Computed values

Mn1 Nb2 Ta2 (space group I4/mmm), Ti_Ta, substituted fraction x = 1/10
functional: HSE06 hybrid DFT
density of states within about 0.4 eV of the Fermi energy: 0.746 states/eV per atom

ordered Hg0.25Zn0.75S0.75Se0.25 (space group R3m), V_Se^0 (next to 4 Zn), 48 atoms/cell
functional: r2SCAN meta-GGA
calculated largest spacing between adjacent energy levels near the Fermi level: 0.976 eV
calculated highest occupied to lowest unoccupied eigenvalue gap: 0.976 eV

LiFeHfTiO6 (space group R3)
functional: TASK
net magnetic moment μ: 0.50 μB per atom

YAgSe2 (space group P-421m)
functional: r2SCAN meta-GGA
unit-cell edge length a: 6.777 Å
cell length c: 4.284 Å

As2 La2 Pt1 (space group P63/mmc)
functional: DFT (PBEsol)
density of states within about 0.2 eV of the Fermi energy: 0.211 states/eV per atom
G_Hill: 41.39 GPa
Hill Young's modulus E_H: 108.4 GPa
C11: 159.1 GPa
C12: 88.35 GPa
C13: 63.22 GPa

Al1 Ge1 P1 (space group P3m1)
functional: PET-OMAD-S+D3(BJ) (machine-learned potential)
G_Hill: 41.95 GPa
Hill Young's modulus E_H: 107.1 GPa
C11: 144.1 GPa
C12: 52.64 GPa
C13: 42.45 GPa
C33: 155.5 GPa

Bi1 O4 Sc1 (001) (space group P2/c), 10.6 Å slab
functional: DFT (PBEsol)
valence band maximum below the vacuum level: 6.96 eV

Au1 Cs1 S1 (space group Cmcm)
functional: HSE06 hybrid DFT
calculated smallest direct gap: 2.930 eV

Ru2 V5 (space group C2/m)
functional: HSE06 hybrid DFT
remark: doubtful: it includes the strain energy of another functional's geometry
formation enthalpy: -0.45 eV/atom

Al8 Cu4 U1 (space group I4/mmm), B_i^0, 26 atoms/cell
functional: r2SCAN meta-GGA
density of states within about 0.4 eV of the Fermi energy: 0.412 states/eV per atom
spin polarisation of the electronic states near the Fermi level: 23.87 %
total magnetic moment per cell: 5.093 Bohr magnetons
largest on-site spin moment: 1.930 Bohr magnetons

Au1 Ba2 Si1 (space group R3m)
functional: r2SCAN+SOC
remark: doubtful: it includes the strain energy of another functional's geometry
formation enthalpy: -0.60 eV/atom

Mo1 Ta7 (space group R-3m)
functional: rev-vdW-DF2
density of states within about 0.2 eV of the Fermi energy: 1.119 states/eV per atom